Simulation summary

With HSE12+SOC, we obtain for NbW3Al4 (Pm) (on the lattice of Ti3NbAl4) a density of states within about 0.2 eV of the Fermi level of 0.360 states/eV per atom.

With DFT-PBEsol, we obtain for Cd3HgSn4S4 (cadmium mercury tin sulfide) (No. 8) ([001] axis strained uniaxially by -1%) a longest distance from Cd to its first shell of neighbours of 3.440 Å and a mean transverse strain of 0.363 %.

With PET-MAD-S 1.6 (machine-learned potential), we obtain for MnRe3Ga4Si4 (manganese rhenium gallium silicide) (No. 107) ([110] axis strained uniaxially by +1.5%) an energy relative to the unstrained cell of 2.584 meV/atom and a uniaxial stress, positive in tension of 4.188 GPa.

Calculations on Sc2InGaO6 (scandium indium gallium oxide) (No. 164) ([0001] axis strained uniaxially by -1%) with SG4 (remark: without LO-TO splitting) yield a top optical phonon of 645 cm-1.

With rVV10, we obtain for Ge1 Pb1 S2 (No. 38) a calculated band gap of 0.80 eV.

With SOGGA, we obtain for Al1 Si2 (No. 123) (in the Ga2Al lattice) (remark: doubtful) a mean Fermi velocity of 11.03 10⁵ m/s.

Calculations on CsCdBiBr6 (cesium cadmium bismuth bromide) (No. 149) with r2SCAN+D3(BJ) (remark: doubtful) yield a hole mass (harmonic mean over directions) of 8.108 m_e.

Calculations on Al1 Ga3 P2 Sb2 (No. 160) with vdW-DF2 (remark: without LO-TO splitting) yield a top optical phonon of 390 cm-1.

Calculations on Ge2 Mg1 O4 Sn1 (No. 107) with MVS yield a mean electron mass of 0.39 m_e.

Calculations on BaLiN (barium lithium nitride) (No. 107) with OFR2 yield a calculated band gap of 0.91 eV.

Calculations on Cu1 Ge3 Ni1 O8 (No. 8) with r2SCAN+rVV10 yield a volume of 10.1 Å³/atom.

With DFT-PBEsol, we obtain for AgPbP (silver lead phosphide) (No. 160) an energy of formation of 0.33 eV/atom.